{"formula": "Mo(CH2CHCH2)(CO)2(a) → Mo(CH2CHCH2)(CO)(a) + CO(a) on the molybdenum (321) surface", "xc": "optB88-vdW//rev-vdW-DF2", "remark": "this method puts whole depositions too far uphill", "reaction energy for separately adsorbed reactants and products [eV]": -0.02}
{"formula": "elementary step SiCl2* → SiCl* + Cl* on Si-covered Ru(0001) with 15.7 preadsorbed Si atoms per nm²", "case": "periodic surface cell of 1.02 square nanometres", "xc": "r2SCAN+rVV10//rev-vdW-DF2", "remark": "not checked against measurements; the layer is metastable", "reaction energy for separately adsorbed reactants and products [eV]": -0.51}
{"formula": "reaction Rh(MeCp)(chd)* → Rh(cyclo[CH2CHCHCHCHCH])(MeCp)* + H* on Rh(111)", "case": "chd: 1,3-cyclohexadiene", "xc": "RPBE//rev-vdW-DF2", "remark": "this method puts whole depositions too far uphill", "reaction energy for separately adsorbed reactants and products [eV]": -0.91}
{"formula": "methylated amorphous SiO2 with 2.8 Si-CH3/nm² and 1.4 OH/nm² (model of SiOCH)", "case": "reaction Ru(tmm)(CO)3 → Ru(tmm)(CO)2* + CO (Ru(tmm)(CO)3 = tricarbonyl(trimethylenemethane)ruthenium) at a full inhibitor layer of butyltrihydroxysilane (bound by Si(nBu)(OH)3 → SiC4H11O3* + H*; 2.8 per nm²), less one molecule per cell,, 1.45 nm² periodic slab model", "xc": "ωB97M-V//r2SCAN+rVV10", "remark": "not checked against measurements; one patch of a glass that a learned potential made; the slab may have a lower form", "energy change of reaction from isolated reactants to adsorbed products [eV]": 0.76, "ΔE, separated reactants → separated products [eV]": 1.00}
{"formula": "clean (100)-oriented TiN surface", "case": "reaction Mo(MeCp)(CO)2(NO) → Mo(MeCp)(CO)2(NO)* (between the inhibitors; Mo(MeCp)(CO)2(NO) = dicarbonyl(methylcyclopentadienyl)(nitrosyl)molybdenum) at a full inhibitor layer of bis(dimethylamino)dimethylsilane (bound by SiMe2(NMe2)2 → SiC4H12N* + C2H6N*; 1.1 per nm²), 1.78 nm² periodic slab model", "xc": "r2SCAN+rVV10", "remark": "not checked against measurements", "energy change of reaction from isolated reactants to adsorbed products [eV]": -2.26}
{"formula": "the reaction RuCl2(CO)3* + SiCl3* → RuCl(CO)3* + SiCl4* on Ru/Si-terminated CsCl-type RuSi(110)", "xc": "r2SCAN+rVV10//rev-vdW-DF2", "remark": "this method puts whole depositions too far uphill", "reaction energy for separately adsorbed reactants and products [eV]": 0.84}
{"formula": "the reaction CHCHCHCHC(CH)O* → CHCHCHCHC(C)O* + H* on Ir(211)", "xc": "r2SCAN+rVV10//rev-vdW-DF2", "remark": "not checked against measurements", "reaction energy for separately adsorbed reactants and products [eV]": -0.16}
{"formula": "surface dissociation step CH3NC(CH3)NCH2* + * → CH3NC(CH3)NCH* + H* on Al/Ni-terminated NiAl(110)", "xc": "optB88-vdW//rev-vdW-DF2", "remark": "not checked against measurements", "reaction energy for separately adsorbed reactants and products [eV]": 0.35}
{"formula": "surface dissociation step AlHCl2* + * → AlCl2* + H* on Al/Co-terminated CoAl(110)", "xc": "rev-vdW-DF2", "remark": "this method puts whole depositions too far uphill", "reaction energy for separately adsorbed reactants and products [eV]": -0.14}
{"formula": "amorphous Si3N4 with surface densities of 4.3 NH2 and 4.3 NH per nm²", "case": "reaction Mo(CO)6 → Mo(CO)5* + CO, 1.16 nm² periodic slab model", "xc": "HSE06-D3(BJ)//r2SCAN+rVV10", "remark": "not checked against measurements; its edge-sharing tetrahedra may be unusually reactive; one patch of a glass that a learned potential made; the slab has a lower form", "energy change of reaction from isolated reactants to adsorbed products [eV]": -0.56, "ΔE, separated reactants → separated products [eV]": -0.20, "reaction energy for desorption of the gaseous product [eV]": 0.35}
{"formula": "surface reaction NH3(ads) + Cl(ads) → NH2(ads) + HCl(ads) on Si-terminated IrSi(011) (lattice parameters b < a < c)", "xc": "rev-vdW-DF2", "remark": "not checked against measurements", "reaction energy for separately adsorbed reactants and products [eV]": 1.37}
{"formula": "clean (111) surface of copper", "case": "reaction Hf(NMe2)4 → Hf(NMe2)3* + NMe2* (Hf(NMe2)4 = tetrakis(dimethylamido)hafnium) at a full inhibitor layer of 3-hexyne (bound by hexyne → C6H9* + ½ H2; 2.7 per nm²), less one molecule per cell,, 1.48 nm² periodic slab model", "xc": "rev-vdW-DF2//r2SCAN+rVV10", "remark": "not checked against measurements; the inhibitors move aside, over an unknown barrier", "energy change of reaction from isolated reactants to adsorbed products [eV]": 0.70}
{"formula": "the reaction Al(CH3)3Cl* → Al(CH3)2Cl* + CH3* on Al-terminated RuAl(100)", "xc": "r2SCAN+rVV10//rev-vdW-DF2", "remark": "this method puts whole depositions too far uphill; an adsorbate has partly split", "reaction energy for separately adsorbed reactants and products [eV]": -0.07}
{"formula": "clean (0001)-oriented α-Al2O3 slab", "case": "ligand transfer O* + CCl4 → O-CCl3* + Cl*, which hands Cl to a top Al atom (originally bonded to 3 O), in-plane supercell area: 1.37 nm2", "xc": "rev-vdW-DF2//r2SCAN+rVV10", "remark": "not checked against measurements; other bonds change too", "reaction energy relative to the separated reactants [eV]": -2.75}
{"formula": "H2O_ads + O_ads → 2 OH_ads over Mo3Si(110) with Si termination", "xc": "rev-vdW-DF2", "remark": "not checked against measurements", "reaction energy for separately adsorbed reactants and products [eV]": -0.32}
{"formula": "the reaction MoO2Cl2* + H* → MoO2Cl* + HCl* on Si-terminated Mo5Si3(110)", "xc": "r2SCAN+rVV10//rev-vdW-DF2", "remark": "this method puts whole depositions too far uphill", "reaction energy for separately adsorbed reactants and products [eV]": 1.29}
{"formula": "splitting of surface-bound SiI3N(C(CH3)(NCH3))(CH3) into surface-bound SiI2N(C(CH3)(NCH3))(CH3) and one I adatom on the NiSi2(111) slab terminated by silicon", "xc": "rev-vdW-DF2", "remark": "not checked against measurements; a lower, chelated state may have been missed", "reaction energy for separately adsorbed reactants and products [eV]": -1.61}
{"formula": "reaction NiCp2* → Ni(Cp)* + (Cp)* on Ni/Si-terminated NiSi(111)", "xc": "rev-vdW-DF2", "remark": "this method puts whole depositions too far uphill", "reaction energy for separately adsorbed reactants and products [eV]": -2.66}
{"formula": "splitting of surface-bound NO into nitrogen and oxygen adatoms on the Si-terminated (021) face of TiSi2 in the C49 structure (a axis shortest, b axis longest)", "xc": "r2SCAN+rVV10//rev-vdW-DF2", "remark": "not checked against measurements; the surface itself rearranges", "reaction energy for separately adsorbed reactants and products [eV]": -3.49}
{"formula": "otherwise Cl-terminated Si(001)-(2×1) with rebonded SB steps", "case": "reaction CH3* + H* → CH4(g) (recombinative desorption) at two neighbouring rebonded atoms at a step's foot (Si-CH3 and Ge-H), 4.73 nm² simulation cell", "xc": "r2SCAN+rVV10", "remark": "not checked against measurements", "ΔE_rxn (separated products) [eV]": 1.87, "reaction energy, final state = products on the surface before desorption [eV]": 1.75, "energy cost of desorbing the gaseous product from the surface [eV]": 0.12}
{"formula": "reaction SiI2* → SiI* + I* on Si-terminated ZrSi2(021) (axes c < a < b)", "xc": "rev-vdW-DF2", "remark": "not checked against measurements", "reaction energy for separately adsorbed reactants and products [eV]": -1.06}
{"formula": "HfAl2O5 (amorphous)", "case": "reaction Al-O + HF → Al-F + H-O of one molecule with one Al-O bond, for one representative 1.74 Å Al–O bond, attacked Al coordinated by 4 O, leaving O by 3 Al, at 111° and 133° to the breaking bond", "xc": "r2SCAN on r2SCAN+rVV10 geometries", "remark": "the same calculation in r2SCAN+rVV10 missed its lab check on reaction energies; a learned potential made the glass; other bonds change too; the search is unsure in glasses with a metal; the molecule splits at another bond first; the attacked bond doesn't fully break", "reaction energy ΔE referenced to the isolated molecule and the bare glass, negative if favorable [eV]": -0.16}
{"formula": "the reaction HBr* → Br* + H* on W(110)", "xc": "r2SCAN+rVV10//rev-vdW-DF2", "remark": "not checked against measurements", "reaction energy for separately adsorbed reactants and products [eV]": -2.79}
{"formula": "otherwise hydrogen-terminated 4H-SiC(000-1) surface with steps one bilayer high", "case": "reaction NH2* → NH* + H* (decomposition of an adsorbed fragment; the group's H moves to a surface Si atom that is two bonds from its site) at two neighbouring atoms of a step's edge (Si-NH2 and bare Si), 2.62 nm² simulation cell", "xc": "r2SCAN+rVV10", "remark": "not checked against measurements", "reaction energy [eV]": 0.94}
{"formula": "native oxide of tungsten, modeled as amorphous WO3 with 4.1 OH per nm²", "case": "reaction O-H* + RuO4 → O* and (RuO4·H)*, 1.46 nm² periodic slab model", "xc": "HSE06-D3(BJ)//r2SCAN+rVV10", "remark": "not checked against measurements; one patch of a glass that a learned potential made", "energy change of reaction from isolated reactants to adsorbed products [eV]": 0.52}
{"formula": "surface reaction AlH3I* + TiI3* → TiHI3* + AlH2I* on the Al-terminated γ-TiAl(110) surface", "xc": "optB88-vdW//rev-vdW-DF2", "remark": "this method puts whole depositions too far uphill; a bond is so stretched that an adsorbate may be little more than its pieces", "reaction energy for separately adsorbed reactants and products [eV]": -0.21}